DFT results

LiRhSe2 (space group P-3m1), neutral Rh interstitial, 36-atom cell; r2SCAN (remark: doubtful); extinction coefficient at 193 nm 1.631
CsKRb2Ca4As4 (space group I4mm); PBEsol; extinction coefficient at 193 nm 1.226; static refractive index n(0) averaged over directions 2.466
In2GaN3 (space group P31m), neutral vacant N site (VN) (next to 1 Ga and 3 In), 36-atom simulation cell; PBEsol (remark: doubtful); extinction coefficient at 193 nm 1.206
β-zirconium molybdate; PBEsol (remark: doubtful: two programs disagree under PBEsol); extinction coefficient at 193 nm 1.272
Na3TeF (space group Pm-3m); PBEsol (remark: doubtful); extinction coefficient at 193 nm 2.510
KTaO3 (KTO) (space group Pm-3m), As incorporated on the Ta sublattice (AsTa), doped with 25% arsenic; r2SCAN (remark: doubtful: two programs disagree under PBEsol); extinction coefficient at 193 nm 1.448
graphite (C) (space group P63/mmc), Co substituting for C (site 1 of 2), 3.57% Co; rev-vdW-DF2 (remark: doubtful); extinction coefficient at 193 nm 0.764
AgBS2 (space group R3c); PBEsol; extinction coefficient at 193 nm 1.362; static refractive index n(0) averaged over directions 2.454